DFT results

Task: estimate the r²SCAN+U result for Ni2PdO4 (Cmmm).
Answer: percent change in lattice parameter a per 1% change in volume 0.48, percent change in lattice parameter b per 1% change in volume 0.32 and percent c-axis strain at 1% volumetric strain 0.20

Task: estimate the r2SCAN meta-GGA result for ScTiN2 (R-3m).
Answer: percent change in lattice parameter a per 1% change in volume 0.34 and percent c-axis strain at 1% volumetric strain 0.32

Task: estimate the r2SCAN meta-GGA result for CuGeO3 (R-3).
Answer: percent change in lattice parameter a per 1% change in volume 0.32 and percent c-axis strain at 1% volumetric strain 0.35

Q: What does r2SCAN meta-GGA give for Mn5SiB2 (I4/mcm)?
A: The percent change in lattice parameter a per 1% change in volume is 0.27 and the percent c-axis strain at 1% volumetric strain is 0.46.

Task: estimate the r²SCAN+rVV10 result for K2SiP2 (Ibam).
Answer: percent change in lattice parameter a per 1% change in volume 0.44, percent change in lattice parameter b per 1% change in volume 0.35 and percent c-axis strain at 1% volumetric strain 0.21

Q: What does r2SCAN meta-GGA give for EuNi2As2 (I4/mmm)?
A: The percent change in lattice parameter a per 1% change in volume is 0.25 and the percent c-axis strain at 1% volumetric strain is 0.50.

Q: What does r2SCAN meta-GGA give for hcp Hf (P63/mmc)?
A: The percent change in lattice parameter a per 1% change in volume is 0.34 and the percent c-axis strain at 1% volumetric strain is 0.33.

Task: estimate the r2SCAN meta-GGA result for BiAl2S4 (P4/nnc).
Answer: percent change in lattice parameter a per 1% change in volume 0.42 and percent c-axis strain at 1% volumetric strain 0.16

Q: What does r2SCAN meta-GGA give for LiB (P63/mmc)?
A: The percent change in lattice parameter a per 1% change in volume is 0.43 and the percent c-axis strain at 1% volumetric strain is 0.14.

Task: estimate the r2SCAN meta-GGA result for HoScO3 (Pnma).
Answer: percent change in lattice parameter a per 1% change in volume 0.20, percent change in lattice parameter b per 1% change in volume 0.50 and percent c-axis strain at 1% volumetric strain 0.30

Task: estimate the r2SCAN meta-GGA result for hexagonal ZrO (P-62m).
Answer: percent change in lattice parameter a per 1% change in volume 0.37 and percent c-axis strain at 1% volumetric strain 0.27

Q: What does r2SCAN meta-GGA give for CaZrGeO5 (P-1)?
A: The percent change in lattice parameter a per 1% change in volume is 0.42, the percent change in lattice parameter b per 1% change in volume is 0.17 and the percent c-axis strain at 1% volumetric strain is 0.40.

Q: What does r²SCAN+rVV10 give for stannite Cu2HgSiTe4 (I-42m)?
A: The percent change in lattice parameter a per 1% change in volume is 0.33 and the percent c-axis strain at 1% volumetric strain is 0.34.

Task: estimate the r2SCAN meta-GGA result for Lu2O2S (P-3m1).
Answer: percent change in lattice parameter a per 1% change in volume 0.32 and percent c-axis strain at 1% volumetric strain 0.35

Task: estimate the r2SCAN meta-GGA result for r-TiAl2.
Answer: percent change in lattice parameter a per 1% change in volume 0.34 and percent c-axis strain at 1% volumetric strain 0.32

Task: estimate the r2SCAN meta-GGA result for LaZnGa (P63/mmc).
Answer: percent change in lattice parameter a per 1% change in volume 0.20 and percent c-axis strain at 1% volumetric strain 0.60